Computed values

Calculations on an O atom (neighbours Ga at 1.84 Å (which has 4 O), In at 2.10 Å (4 O), In at 2.14 Å (4 O); 3.48 Å from the defect) at an O vacancy (charge 0; the missing O was bonded to 3 In and 1 Zn; nearest metals In at 1.7 Å, Zn at 2.0 Å, In at 2.5 Å, In at 2.9 Å and In at 2.9 Å) in low-density amorphous InGaZnO4 (5.53 g/cm³) (broadening = 1 eV, energy calibrated to expt. ZnO peak) with r2SCAN with half a core hole (remark: such values missed their lab check; a learned potential made the glass) yield an O K-edge absorption onset at a cross section of 0.25 Mb of 531.48 eV, an O K-edge XAS centroid (528–548 eV) of 538.51 eV, an energy of the 1st of 3 peaks in the oxygen K-edge X-ray absorption spectrum of 535.8 eV, an energy of the 2nd of 3 peaks in the O K-edge XANES of 538.5 eV and an O K-edge XAS peak energy E_peak (3rd of 3) of 546.9 eV.
With LAK with a full core hole on r2SCAN geometries, we obtain for the O atom (of those within 4 Å) whose 1s level changes most at an O vacancy (charge 0) in amorphous In2O3 (remark: such values missed their lab check; a learned potential made the glass; most sites may ionize in a larger cell; some sites aren't minima in HSE06; some sites include a lasting rearrangement of the glass) an O K-edge XAS onset energy averaged over 21 sites (at a cross section of 0.25 Mb, broadened by 1 eV, aligned to the experimental ZnO peak) of 531.03 eV, a min E_onset of the O K edge (21 sites, σ_abs = 0.25 Mb, broadening 1 eV, aligned to exp. ZnO peak) of 530.27 eV, a maximum O K-edge absorption onset over 21 sites (cross-section threshold 0.25 Mb, 1 eV broadening, calibrated to the measured ZnO peak) of 531.53 eV, a spread (1 s.d.) of the X-ray absorption onset at the oxygen K edge among 21 sites of 0.33 eV, a mean O K-edge NEXAFS onset of the 8 sites having 3 In as bonded neighbours (threshold of 0.25 Mb, spectra broadened by 1 eV and calibrated to the experimental peak of ZnO) of 530.88 eV and a mean O K-edge NEXAFS onset of the 13 sites having 4 In as bonded neighbours (threshold of 0.25 Mb, spectra broadened by 1 eV and calibrated to the experimental peak of ZnO) of 531.11 eV.
With LAK with a full core hole on r2SCAN geometries, we obtain for the mean spectrum of 8 random O atoms in a-InGaZnO (In:Ga:Zn = 1:4:1) (pristine, quenched model 7, 1 eV broadening, energies calibrated against the measured ZnO peak) (remark: such values missed their lab check; a learned potential made the glass) an O K-edge absorption onset at a cross section of 0.25 Mb of 532.23 eV, an O K-edge XAS centroid (528–548 eV) of 538.69 eV and an O K-edge XAS peak position (only peak) of 534.9 eV.
With r2SCAN with half a core hole, we obtain for the O atom (of those within 4 Å) whose 1s level changes most at an O vacancy (charge +2) in a-InGaZnO (In:Ga:Zn = 2:3:1) (remark: such values missed their lab check; a learned potential made the glass; some sites include a lasting rearrangement of the glass) an average O K-edge XAS onset for the 7 atoms with 1 In and 2 Ga nearest neighbors (σ_abs = 0.25 Mb, 1 eV broadening, calibrated against the measured peak of ZnO) of 532.37 eV, a site-averaged O K-edge XANES onset energy (4 sites with 1 In, 2 Ga, and 1 Zn nearest neighbors, 0.25 Mb cross-section criterion, 1 eV broadening, energy scale aligned with the measured ZnO peak) of 532.37 eV, a site-averaged O K-edge XANES centroid (36 sites, range 528–548 eV, broadening 1 eV, aligned to the experimental ZnO peak) of 538.70 eV, an O K-edge absorption centroid (528–548 eV, 1 eV broadening, calibrated to the measured ZnO peak, minimum over 36 sites) of 537.96 eV, an O K-edge absorption centroid (528–548 eV, 1 eV broadening, calibrated to the measured ZnO peak, maximum over 36 sites) of 539.40 eV and an O K-edge NEXAFS centroid variability between sites (1 SD, n = 36) of 0.32 eV.